First-principles data

tetragonal Sm2LuAu3Sb4 in I-42d by r²SCAN → G-modulus 41 GPa, Young's modulus of elasticity 107 GPa
cubic ZrPd3 in Pm-3m by PBEsol → G-modulus 89 GPa, Young's modulus of elasticity 233 GPa
TiNi3 in R-3m by r²SCAN → G-modulus 102 GPa, Young's modulus of elasticity 264 GPa
orthorhombic TiO2 in Pmmm by r²SCAN → G-modulus 89 GPa, Young's modulus of elasticity 228 GPa [experiment: TiO2 (rutile, P42/mnm): shear modulus = 111.5 GPa (polycrystal, 298 K); TiO2 (tetragonal): Young's modulus = 287 GPa (293 K, polycrystal average from single-crystal data)]
rhombohedral Mn3In3SnSbO12 in R3 by r2SCAN+U → G-modulus 58 GPa, Young's modulus of elasticity 155 GPa
Ag3TaS4 in I-42m by r²SCAN → G-modulus 9 GPa, Young's modulus of elasticity 25 GPa
trigonal ThZr2O6 in P-31m by r²SCAN → G-modulus 71 GPa, Young's modulus of elasticity 187 GPa
KNb13O33 in P1 by r²SCAN → G-modulus 60 GPa, Young's modulus of elasticity 160 GPa
CuBe2AlTe4 in Pmn21 by r2SCAN+rVV10 → G-modulus 34 GPa, Young's modulus of elasticity 85 GPa
monoclinic NaNi2AlO6 in Cc by r2SCAN+U+rVV10 → G-modulus 47 GPa, Young's modulus of elasticity 118 GPa
NaCl-type LaO by r2SCAN+rVV10 → G-modulus 68 GPa, Young's modulus of elasticity 175 GPa
LaWN2 in Pnma by r²SCAN → G-modulus 88 GPa, Young's modulus of elasticity 210 GPa